Calculated properties

formula & space group & system & functional & remark & result \\
\hline
(101) surface of α-cristobalite SiO$_{2}$ with 4.9 Q³ silanols/nm² & - & band of the bend of OH bonded to Si (mixed with the bend of CH bonded to two C and Hf; Si-O stretch of OH bonded to Si; the lower in wavenumber of 2 such; one mode per cell) at the reacting site before the step O-Hf(C5H5)2Cl* + H2O → O-Hf(C5H5)2(OH)* + HCl (earlier: HfCp2Cl2 binds at O-H and loses Cl as HCl), in-plane cell area of 1.6 nm² & rev-vdW-DF2 & not checked against measurements & infrared intensity (per cell, field normal to the surface) 22 km/mol \\
N_O with added H near the a-Al$_{2}$O$_{3}$/a-InGa$_{3}$Zn$_{2}$O$_{8}$ interface & - & distance from interface 1 into the amorphous InGa$_{3}$Zn$_{2}$O$_{8}$: 0.2 Å & HSE06 & one site in one model; the passivant doesn't stay bonded at the defect; includes a wider rearrangement of the stack; an unsure charge correction; its depth differs with its charge; this method missed its lab check & transition level above valence band of amorphous InGa3Zn2O8 (+6/+4) 1.67 eV \\
β-Ga$_{2}$O$_{3}$ & - & Be dopant on a Ga site (Be$_{Ga}$), charge +1, spin 1, on the Ga site with 4 O at a mean 1.84 Å, about C1 symmetry, nucleus: O with 1 Be at 1.79 Å and 2 Ga at 2.15 to 2.18 Å, with the most spin & r²SCAN on HSE06 geometries & a lower, rearranged state exists; in a test radical the isotropic part was over 25% off the all-electron value & isotropic ¹⁷O hyperfine coupling a -52.7 MHz; axial ¹⁷O hyperfine coupling b (A∥ = a + 2b) -60.7 MHz \\
short-circuited Ru/wz-AlN/Ru heterostructure with all layers (0001)-oriented & - & 8 cation planes thick, hcp Ru strained to fit the film, abrupt single-domain model, with 1/3 N removed for each outermost cation at its top interface, polarized toward the top interface, planes counted from the interface that the polarization points away from & r²SCAN+rVV10 & not checked against measurements & density of states at the Fermi level in cation plane 1 0.0080 per eV per cation; density of states at the Fermi level in cation plane 2 0.00069 per eV per cation; density of states at the Fermi level in cation plane 3 7.2e-05 per eV per cation; density of states at the Fermi level in cation plane 4 1.6e-05 per eV per cation; density of states at the Fermi level in cation plane 5 6.3e-05 per eV per cation; density of states at the Fermi level in cation plane 6 0.00033 per eV per cation \\
c-Si & - & defect pair of substitutional In and substitutional Pt (In$_{Si}$–Pt$_{Si}$), spin magnetic moments of 1 and 0 μB in charge states 0 and -1, respectively & HSE06 & such energies were too low in their lab check & vertical emission energy if radiative (electron capture at charge 0) 0.28 eV; vertical photoionization energy (electron release from charge -1) 0.60 eV; vertical emission energy if radiative (hole capture at charge -1) 0.54 eV; vertical photoionization energy (hole release from charge 0) 0.86 eV \\
La substituting for Hf at the (-111) twin boundary in monoclinic HfO2 & - & charge -1, one solute atom per 1.32 nm² & HSE06 & not checked against measurements; no finite-size charge correction; the two grains differ in potential & segregation energy from a substitutional site in bulk HfO2 (negative if bound) (most stable site) -1.23 eV \\
interstitial H near the interface of HfO2 on GaAs(110) & - & 5.4 Å into the amorphous HfO2 from interface 1, the upper (110) face of GaAs against HfO2, bonded to 1 O at charge +1, bonded to 2 Hf at charge -1 & r2SCAN & one site in one model; one charge is only metastable; the H stays a proton, with its electrons on the stack's own atoms; the same calculation in HSE06 missed its lab check & transition level above valence band of GaAs (+1/0) 1.36 eV; transition level above valence band of GaAs (0/-1) -1.61 eV \\
decomposition of SiH$_{2}$I$_{2}$* to SiHI$_{2}$* + H* on the Ni/Si termination of NiSi(111) in the presence of preadsorbed nickel (7.8 atoms/nm²) & - & in-plane cell area 1.16 nm² & harmonic transition-state theory on rev-vdW-DF2 & this method missed its lab check on clean surfaces' barriers; the surface itself rearranges; an adsorbate has partly split; an adsorbed state may be short-lived; it may split as it lands; the path may rise further; only an estimate, as no saddle converged; further bonds break past the saddle & log10 of the forward rate constant in s⁻¹ (200 °C) 10.9; log10 of the forward rate constant in s⁻¹ (300 °C) 11.3; log10 of the forward rate constant in s⁻¹ (400 °C) 11.6 \\
cubic Y$_{2}$O$_{3}$ & - & defect pair of a Ge dopant on an Y site and a Zr dopant on an Y site (Ge$_{Y}$–Zr$_{Y}$), charge +1, spin 1/2, on the Y site with 6 O at a mean 2.28 Å and the Y site with 6 O at a mean 2.28 Å, about C1 symmetry, nucleus: Y with 6 O at 2.22 to 2.37 Å, 3.81 Å from the atom with the most spin & PBEsol on HSE06 geometries & this charge is never the stable one & net spin on the atom (in its Voronoi cell) 0.010 electrons \\
an extra Hf atom in amorphous Ru46W28N26 & - & relaxed from the largest voids, mean over sites & r2SCAN & a learned potential made the glass & Bader charge of Hf (at rest) 1.96 e; Bader volume of Hf (at rest) 11.6 Å³; magnetic moment of Hf (at rest) 0 μB; distance from Hf to its nearest atom (at rest) 2.16 Å \\
ZrHfO$_{4}$ & Pc, #7 & defect pair of an Y dopant on a Zr site and an O vacancy (Y$_{Zr}$–V$_{O}$), O site, 1 Hf + 2 Zr neighbours at a mean 2.11 Å, net moment 1 μB at charge 0 and 0 μB at charge -1, metastable form at charge -1 & DD-r²SCAN & the pair isn't bound at some charges; the host also self-traps holes; such values missed their lab check & vertical emission energy if radiative (hole capture at charge -1) 3.94 eV; vertical photoionization energy (hole release from charge 0) 5.75 eV \\
amorphous InGaZnO4 with 6.9 OH per nm² & - & band of the bend of OH bonded to Ga and In (mixed with the Hf-O stretch of OH bonded to Hf and In; the lower in wavenumber of 2 such; one mode per cell) at the reacting site before the step O-H* + O-HfCl3* → (O)2HfCl2* + HCl (earlier: HfCl4 binds at O-H and loses Cl as HCl), 1.2 nm² cell & r²SCAN+rVV10 & such values missed their lab check in r2SCAN+rVV10; one small patch, and a learned potential made the glass & harmonic wavenumber 578 cm-1 \\
near-interface O interstitial at Al$_{2}$O$_{3}$ on Al$_{0.25}$Ga$_{0.75}$N(0001) & - & 5.4 Å into the Al0.25Ga0.75N from interface 2, the N face, (000-1), of Al0.25Ga0.75N against Al2O3, bonded to 2 Al + 2 Ga at charge +2, bonded to 2 Al + 1 N at charge 0 & r2SCAN & one site in one model; includes a wider rearrangement of the stack; the defect moves or rebonds away from this site; the same calculation in HSE06 missed its lab check & effective correlation energy U (charge +1) -0.21 eV \\
a single Sn adatom at an A step (with a square microfacet) of Re(0001) & - & - & r²SCAN+rVV10 & this method missed its lab check on barriers & hopping barrier on the upper terrace 0.040 eV; hopping barrier along the step's foot 0.613 eV; barrier for descending the step by a hop, from its upper edge 0.205 eV; Ehrlich-Schwoebel barrier by a hop (descent saddle less terrace saddle) 0.282 eV; barrier for descending the step by exchange, from its upper edge 0.530 eV; Ehrlich-Schwoebel barrier by exchange (descent saddle less terrace saddle) 0.607 eV \\
gaseous SnH(NMe2) & - & name: (dimethylamido)hydridotin & binary-encounter-Bethe (BEB) theory on G0W0 levels//ωB97X-D3(BJ) & not checked against measurements & total electron-impact ionization cross section at 70 eV 13.7 Å²; total electron-impact ionization cross section at 100 eV 12.9 Å²; total electron-impact ionization cross section at 200 eV 9.83 Å²; total electron-impact ionization cross section at 500 eV 5.59 Å²; total electron-impact ionization cross section at 1000 eV 3.34 Å² \\
rhombohedral AlLaO$_{3}$ & R$\bar{3}$c, #167 & Ar interstitial (Ar$_{i}$), using elemental reference phases for the atomic chemical potentials & r²SCAN with HSE06 band edges & a lower state may be missing; not checked against measurements & formation energy with Fermi level in mid gap 10.67 eV; most stable charge with Fermi level in mid gap 0.00 e \\